Crystal  Space group  Case  Functional  Remark  Result  experimental value
MgAl2GeN4  I-42m  electrons  HSE06 with spin–orbit coupling  -  peak thermoelectric power factor per relaxation time at room temperature for a thermopower magnitude of 100 μV/K or more 9.4 ×10¹⁰ W/(m K² s)  -
Ag3MoO3F3  R3  -  r2SCAN meta-GGA  signs depend on the cell's orientation  electronic contribution to the Pockels coefficient r$_{33}$ 2.46 pm/V; electronic contribution to the Pockels coefficient r$_{22}$ 0.71 pm/V; electronic contribution to the Pockels coefficient r$_{13}$ -0.90 pm/V; electronic contribution to the Pockels coefficient r$_{51}$ -1.16 pm/V; electronic contribution to the Pockels coefficient r$_{41}$ 0.00 pm/V; electronic contribution to the Pockels coefficient r$_{11}$ -0.53 pm/V  -
kesterite Ag2ZnGeS4  I-4  -  r2SCAN meta-GGA  -  dω/dP of the highest-frequency phonon 7.5 cm-1/GPa; mode Grüneisen parameter γ(ω$_{max}$) 1.32; minimum mode Grüneisen parameter for frequencies at or above 50 cm-1 0.8; bulk modulus B 66 GPa  -
orthorhombic TiSn$_{3}$O$_{8}$  Immm  electrons  HSE06 with spin–orbit coupling  -  S at carrier concentration 1e+18 cm⁻³ and T = 900 K -700 μV K⁻¹; S at carrier concentration 1e+19 cm⁻³ and T = 900 K -502 μV K⁻¹; S at carrier concentration 1e+20 cm⁻³ and T = 900 K -307 μV K⁻¹; S at carrier concentration 1e+21 cm⁻³ and T = 900 K -134 μV K⁻¹  -
wadsleyite (Mg$_{2}$SiO$_{4}$)  -  at 600 K  r2SCAN meta-GGA  -  force from third-order IFCs as % of that from second-order IFCs at classical thermal displacements 19; percentage of the inverse lifetime of heat-carrying phonons due to four-phonon collisions 7; 100 × κ$_{C}$/(κ$_{P}$ + κ$_{C}$) 14  -
(VO)2P2O7  Pbcn  -  r2SCAN+U  -  vibrational Helmholtz energy A$_{vib}$ at 50 K 94 meV atom⁻¹; vibrational Helmholtz energy A$_{vib}$ at 100 K 94 meV atom⁻¹; vibrational Helmholtz energy A$_{vib}$ at 200 K 87 meV atom⁻¹; vibrational Helmholtz energy A$_{vib}$ at 298 K 75 meV atom⁻¹; vibrational Helmholtz energy A$_{vib}$ at 600 K 8 meV atom⁻¹; vibrational Helmholtz energy A$_{vib}$ at 1000 K -133 meV atom⁻¹  -
monoclinic SrSO$_{3}$  P2$_{1}$/m  at 300 K  r2SCAN meta-GGA  -  frequency at which the normalised accumulated lattice thermal conductivity reaches 50% 72 cm⁻¹; frequency at which the normalised accumulated lattice thermal conductivity reaches 90% 184 cm⁻¹  -
tetragonal AgGaAl$_{4}$S$_{8}$  P-42m  at 300 K  r2SCAN meta-GGA  -  wavenumber below which modes carry 50% of the heat in a polycrystal with 100 nm grains 106 cm⁻¹; wavenumber below which modes carry 90% of the heat in a polycrystal with 100 nm grains 310 cm⁻¹  -
monoclinic Ba$_{2}$Bi$_{2}$O$_{2}$Se$_{3}$  C2/m  -  r2SCAN and r2SCAN+rVV10  -  static dielectric constant κ 39  -
RbAu3Se2  P-3m1  -  r2SCAN+rVV10  -  vibrational Helmholtz energy A$_{vib}$ at 50 K 15 meV atom⁻¹; vibrational Helmholtz energy A$_{vib}$ at 100 K 4 meV atom⁻¹; vibrational Helmholtz energy A$_{vib}$ at 200 K -32 meV atom⁻¹; vibrational Helmholtz energy A$_{vib}$ at 298 K -80 meV atom⁻¹; vibrational Helmholtz energy A$_{vib}$ at 600 K -270 meV atom⁻¹; vibrational Helmholtz energy A$_{vib}$ at 1000 K -583 meV atom⁻¹  -
Al2MoO6  P42/mnm  -  r2SCAN meta-GGA  without LO-TO splitting  highest-frequency Γ mode without LO–TO splitting 873 cm⁻¹  -
monoclinic Ag$_{2}$Al$_{2}$TeS$_{3}$  C2  holes  HSE06 with spin–orbit coupling  -  S at carrier concentration 1e+18 cm⁻³ and T = 300 K 715 μV K⁻¹; S at carrier concentration 1e+19 cm⁻³ and T = 300 K 517 μV K⁻¹; S at carrier concentration 1e+20 cm⁻³ and T = 300 K 322 μV K⁻¹; S at carrier concentration 1e+21 cm⁻³ and T = 300 K 141 μV K⁻¹  -
monoclinic LaEuI$_{4}$  C2/c  at 300 K  r2SCAN+rVV10  -  force from third-order IFCs as % of that from second-order IFCs at classical thermal displacements 21; percentage of the inverse lifetime of heat-carrying phonons due to four-phonon collisions 7; 100 × κ$_{C}$/(κ$_{P}$ + κ$_{C}$) 16  -
AgCuZnSnSe4  I-4  holes  HSE06 with spin–orbit coupling  -  S at carrier concentration 1e+18 cm⁻³ and T = 300 K 486 μV K⁻¹; S at carrier concentration 1e+19 cm⁻³ and T = 300 K 293 μV K⁻¹; S at carrier concentration 1e+20 cm⁻³ and T = 300 K 134 μV K⁻¹; S at carrier concentration 1e+21 cm⁻³ and T = 300 K 56 μV K⁻¹  -
UO3  Pm-3m  -  r2SCAN meta-GGA  -  formation enthalpy -3.2 eV/atom  formation enthalpy -3.1449 eV/atom (δ, powder, 298.15 K, solution calorimetry)
tetragonal TlAgI$_{2}$  I4/mcm  -  r2SCAN+rVV10  -  average on-site force constant of Tl 19 N/m; average on-site force constant of Ag 34 N/m; average on-site force constant of I 47 N/m  -